Computed values

CrPt (Pmma), (001) biaxial strain, ε = -1% by DFT-r2SCAN => maximum first-shell bond length around platinum 2.781 Å, out-of-plane strain normal to (001) 0.665 %
Ti₃Co₂PtSi₃ (Cm), +3% [001] uniaxial strain by DFT-r2SCAN => maximum first-shell bond length around platinum 3.046 Å, average Poisson strain -0.721 %
Mn₃Co₂PtNi₂ (Fmm2), (001) biaxial strain, ε = -1.2% by DFT-PBEsol (remark: doubtful) => maximum first-shell bond length around platinum 2.567 Å, out-of-plane strain normal to (001) 1.113 %
MnPt7 (Cmmm), -0.75% biaxial strain in the (001) plane by DFT-PBEsol => maximum first-shell bond length around platinum 2.824 Å, out-of-plane strain normal to (001) 0.965 %
Pt3Ni3Ge4 (Cm), at 5 GPa by DFT-r2SCAN => maximum first-shell bond length around platinum 2.848 Å, change in cell volume -2.817 %
Mo₂IrAg₂Pt₃ (Pmm2), -3% [001] uniaxial strain by DFT-r2SCAN => maximum first-shell bond length around platinum 2.830 Å, average Poisson strain 0.988 %
TaPt₆Pb (Amm2), (100) biaxial strain, ε = -1% by DFT-r2SCAN => maximum first-shell bond length around platinum 3.052 Å, out-of-plane strain normal to (100) 1.170 %
TiMoPtSi₃ (Amm2), -1.2% [001] uniaxial strain by DFT-PBEsol => maximum first-shell bond length around platinum 2.368 Å, average Poisson strain 0.358 %
WNi₅PtCu₅ (Cm), at a pressure of 2.5 GPa by DFT-r2SCAN => maximum first-shell bond length around platinum 2.626 Å, change in cell volume -1.165 %
Ir7Pt (Fmm2), -3% uniaxial strain along [001] by DFT-r2SCAN => maximum first-shell bond length around platinum 2.775 Å, average Poisson strain 0.889 %
MoWPt₄ (C2/m), (100) biaxial strain, ε = -0.8% by DFT-r2SCAN => maximum first-shell bond length around platinum 2.815 Å, out-of-plane strain normal to (100) 0.540 %
NbPtS₂Se₂ (Pm), at a pressure of 1 GPa by r2SCAN+D3(BJ) => maximum first-shell bond length around platinum 2.567 Å, change in cell volume -2.691 %
VPtGa (Cmcm), -3% uniaxial strain along [010] by DFT-PBEsol => maximum first-shell bond length around platinum 2.832 Å, average Poisson strain 1.034 %
Fe₄PtPdNi₂ (Cmmm), at a pressure of 10 GPa by DFT-PBEsol => maximum first-shell bond length around platinum 2.580 Å, change in cell volume -4.089 %
MnFePtNi (Pmmm), (001) biaxial strain, ε = +1.5% by DFT-PBEsol => maximum first-shell bond length around platinum 2.620 Å, out-of-plane strain normal to (001) -1.526 %
CrPt₄ (P1̄), (100) biaxial strain, ε = -3.6% by DFT-PBEsol => maximum first-shell bond length around platinum 2.862 Å, out-of-plane strain normal to (100) 4.176 %
Mn3Pt7 (C2/m), -3% uniaxial strain along [010] by DFT-r2SCAN => maximum first-shell bond length around platinum 2.855 Å, average Poisson strain 1.266 %
NiPt (Amm2) by DFT-r2SCAN => maximum first-shell bond length around platinum 2.809 Å
Pt₆Cu₈SnPb (P1̄) by DFT-r2SCAN => maximum first-shell bond length around platinum 2.864 Å
Pt₅Cu₇ (Cm), (001) biaxial strain, ε = -1.5% by DFT-r2SCAN => maximum first-shell bond length around platinum 2.803 Å, out-of-plane strain normal to (001) 2.173 %
Hf₂PtSe₃Te₃ (Cm), -0.8% [100] uniaxial strain by HSE06+D3 => maximum first-shell bond length around platinum 2.705 Å, average Poisson strain 0.137 %
TiWPt₂Al₄ (Pmm2), (001) biaxial strain, ε = -2% by DFT-r2SCAN => maximum first-shell bond length around platinum 2.879 Å, out-of-plane strain normal to (001) 1.755 %
Pt2Ni3TiAl6 (Amm2), +1.5% uniaxial strain along [100] by DFT-r2SCAN => maximum first-shell bond length around platinum 3.281 Å
C₆H₁₀Cl₄N₄Pt (P1̄), at a pressure of 1.5 GPa by HSE06+D3 => maximum first-shell bond length around platinum 2.295 Å, change in cell volume -9.098 %